Within r2SCAN, the (100) facet of K₂Ir(NH₃)Cl₅ (No. 62) (terminated by H over NH₂ (out of NH₂Cl), Cl (out of NH₂Cl) and IrCl₂) is found to have a directionally averaged tensile surface stress of 0.2 N/m. The (210) facet of MnFeO(BO₃) (No. 62) (terminated by 3 O over O) was studied in r2SCAN+U, where its directionally averaged tensile surface stress equals 1.6 N/m. The (001) surface of Mg2Ir2Ge (Immm) (ending in Mg over Ir2Ge) was studied in r2SCAN, where its directionally averaged tensile surface stress equals 0.7 N/m. The (10-1) facet of divanadium trisulfide (V₂S₃) (No. 11) (terminated by S over S and V) was studied in r2SCAN, where its directionally averaged tensile surface stress equals 0.8 N/m. The (100) facet of MgZn₂S₃ (No. 36) (terminated by ZnS over MgS) was studied in r2SCAN, where its directionally averaged tensile surface stress equals -0.1 N/m. Within r2SCAN, the (110) facet of BiInTaO₆ (No. 102) (terminated by O over 2 O) is found to have a directionally averaged tensile surface stress of 1.1 N/m. Within r2SCAN, the (001) facet of Cu₂HgSiSe₄ (No. 121) (terminated by a half layer of Cu over 2 Se) is found to have a directionally averaged tensile surface stress of 0.2 N/m. Within r2SCAN, the (001) facet of uranium oxide selenide (UOSe) (No. 129) (terminated by Se over U) is found to have a directionally averaged tensile surface stress of 3.1 N/m. Within r2SCAN, the (110) facet of face-centered cubic lanthanum metal (terminated by La over La) is found to have a directionally averaged tensile surface stress of 1.0 N/m. The (114) facet of SrMnAsF (No. 129) (terminated by As over Sr) was studied in r2SCAN, where its directionally averaged tensile surface stress equals 0.7 N/m. The (10-10) surface of Ba9Sn3N2 (P-3m1) (ending in half a plane of BaSn over 2 Ba) was studied in r2SCAN, where its directionally averaged tensile surface stress equals 0.3 N/m. The (001) surface of Ba8PdO2 (C2/m) (ending in O over Ba) was studied in r2SCAN+rVV10, where its directionally averaged tensile surface stress equals -0.3 N/m. The (100) facet of valentinite (antimony sesquioxide) (terminated by Sb over O) was studied in r2SCAN, where its directionally averaged tensile surface stress equals 0.1 N/m. Within r2SCAN, the (001) facet of Sc₂RuAg₃ (No. 123) (terminated by a half layer of Ag over Ag and Sc) is found to have a directionally averaged tensile surface stress of 1.3 N/m. The (0001) facet of YCo₃B₂ (No. 191) (terminated by a half layer of Co over YB₂) was studied in r2SCAN, where its directionally averaged tensile surface stress equals 0.2 N/m. Within r2SCAN, the (101) facet of HfRh₄Zn₃ (No. 123) (terminated by a half layer of Zn over 2 Rh) is found to have a directionally averaged tensile surface stress of 1.4 N/m. Within r2SCAN, the (0001) facet of HfZr₃N₄ (No. 166) (terminated by a half layer of Zr over N, Zr and N) is found to have a directionally averaged tensile surface stress of 0.7 N/m. The (100) facet of Fe₅Si₂B (No. 140) (terminated by Fe over Si) was studied in r2SCAN, where its directionally averaged tensile surface stress equals 1.3 N/m. Within r2SCAN, the (10-10) surface of Pd25Ge9 (P-3) (ending in Pd over Pd and Pd4Ge3) is found to have a directionally averaged tensile surface stress of 2.1 N/m. Within r2SCAN, the (101) surface of HfCoGe (Pnma) (ending in Ge over 2 Hf) is found to have a directionally averaged tensile surface stress of 0.9 N/m. The (401) facet of In₄Se₅S (No. 12) (terminated by a half layer of Se₂S over In) was studied in r2SCAN+rVV10, where its directionally averaged tensile surface stress equals 0.1 N/m. Within r2SCAN, the (20-1) facet of Cr₅Se₈ (No. 12) (terminated by a half layer of Cr over 3 Se) is found to have a directionally averaged tensile surface stress of 0.5 N/m. The (011) facet of NbCo₂B (No. 14) (terminated by B over Co) was studied in r2SCAN, where its directionally averaged tensile surface stress equals 2.3 N/m. Within r2SCAN, the (110) facet of Zr₃In (No. 221) (terminated by a half layer of ZrIn over 2 Zr) is found to have a directionally averaged tensile surface stress of 1.8 N/m. The (0001) facet of LaTiGe₃ (No. 194) (terminated by a half layer of Ti over LaGe₃) was studied in r2SCAN, where its directionally averaged tensile surface stress equals 0.5 N/m. The (001) surface of Bi4Nb2O11 (P-1) (ending in half a plane of O over O) was studied in r2SCAN, where its directionally averaged tensile surface stress equals 0.7 N/m. Within r2SCAN, the (10-12) facet of cuprous phosphate (Cu₃PO₄) (No. 164) (terminated by 2 Cu (out of Cu₂O₂) over O, 2 O (out of Cu₂O₂) and Cu) is found to have a directionally averaged tensile surface stress of 0.7 N/m. Within r2SCAN, the (111) facet of VCoNiRh (No. 47) (terminated by VCoNiRh over VCoNiRh) is found to have a directionally averaged tensile surface stress of 1.7 N/m. The (100) facet of KSrPS₄ (No. 62) (terminated by K over S) was studied in r2SCAN+rVV10, where its directionally averaged tensile surface stress equals 0.1 N/m. Within r2SCAN+rVV10, the (100) facet of UTeSe (No. 62) (terminated by Te over Se) is found to have a directionally averaged tensile surface stress of 1.7 N/m. The (010) facet of TlTi₅Se₈ (No. 12) (terminated by TlTi₅Se₈ over TlTi₅Se₈) was studied in r2SCAN, where its directionally averaged tensile surface stress equals 0.0 N/m. The (100) surface of MnSiON (Pca21) (ending in Mn over Si) was studied in r2SCAN, where its directionally averaged tensile surface stress equals -2.5 N/m.